Calculated properties

compound, space group, case, method, remark, surface energy [J/m2]
Rh3HoAs2, "C2/m, monoclinic", (100) slab, DFT (r2SCAN), -, 1.4
ZnPd7Sr2P3, "I-4m2, tetragonal", (103) slab, DFT (r2SCAN), -, 1.2
Cu2Sc5, "C2/c, monoclinic", (111) slab, DFT (r2SCAN), -, 1.4
Cd5TeSe4, "Imm2, orthorhombic", (110) slab, r2SCAN+rVV10, -, 0.6
Hg2I3Br, "Cm, monoclinic", (010) slab, r2SCAN+rVV10, -, 0.2
Al8Mn4Zr, "I4/mmm, tetragonal", (100) slab, DFT (r2SCAN), -, 1.6
VSn7Zn8Ag16Te8S24, "Cm, monoclinic", (110) slab, r2SCAN+rVV10, may be polar, 0.6
Zr8C4O3, "C2/m, monoclinic", (010) slab, DFT (PBEsol), -, 1.7
Pt5B2, "C2/c, monoclinic", (11-1) slab, r2SCAN+rVV10, -, 1.9
ScBi15O24, "P1, triclinic", (11-1) slab, DFT (r2SCAN), -, 0.2
K2Zn3Te4, Ibam, (010) surface, r2SCAN+rVV10, -, 0.4
Y16TiRh15, Fm-3m, (311) surface, DFT (r2SCAN), -, 1.4
BiLa2, "I4/mmm, tetragonal", (001) slab, DFT (r2SCAN), -, 0.6
Sr2PO3N, "Pnma, orthorhombic", (010) slab, DFT (r2SCAN), -, 0.9
Ga7AgBa2, "P-4m2, tetragonal", (113) slab, DFT (r2SCAN), -, 0.8
Pd3NiSi4, "P21/m, monoclinic", "(001) slab, non-spin-polarized", DFT (r2SCAN), -, 1.4